We ran rigid-ion Morse (force field) on BaSr2Ti3O9 (P-3m1) ((0001) biaxial strain, ε = +0.75%) and found that its total energy per atom referenced to zero strain is 1.606 meV/atom and its half-trace of the in-plane stress tensor (compression negative) is 2.747 GPa.

When Bi6TeSe5 (P3m1) (-0.5% biaxial strain in the (0001) plane) is calculated with PBE+D3, the total energy per atom referenced to zero strain is 0.372 meV/atom and the half-trace of the in-plane stress tensor (compression negative) is -0.384 GPa.

When Cd3SeTe2 (P3m1) (+2% [0001] uniaxial strain, lateral dimensions fixed) is calculated with DFT (r2SCAN), the total energy per atom referenced to zero strain is 2.632 meV/atom and the uniaxial stress (tension positive) is 1.448 GPa.

When Ca3Cu2FeO6 (P4/mmm) ((001) biaxial strain, ε = +1.5%) is calculated with PET-OMat-S (machine-learned potential), the total energy per atom referenced to zero strain is 5.771 meV/atom and the half-trace of the in-plane stress tensor (compression negative) is 5.040 GPa.

We ran PET-OMat-S (machine-learned potential) on InNbO2Te2 (P21) (uniaxial strain ∥ [001]: -1%) and found that its total energy per atom referenced to zero strain is 0.373 meV/atom and its uniaxial stress (tension positive) is -0.460 GPa.

We ran DFT (r2SCAN) on lutetium orthoniobate (LuNbO4) (P2/c) ((001) biaxial strain, ε = +0.75%) and found that its total energy per atom referenced to zero strain is 0.907 meV/atom and its half-trace of the in-plane stress tensor (compression negative) is 2.127 GPa.

We ran PET-OMat-S (machine-learned potential) on a 2D sheet of chromium phosphorus tetrasulfide (CrPS4) (biaxial in-plane strain ε = -1%) and found that its total energy per atom referenced to zero strain is 1.403 meV/atom and its mean normal membrane stress (tension positive) is -0.688 N/m.

We ran PBE+D3(BJ) on NbWMo2S8 (P3m1) (+0.75% uniaxial strain along [1-100]) and found that its total energy per atom referenced to zero strain is 0.561 meV/atom and its uniaxial stress (tension positive) is 1.509 GPa.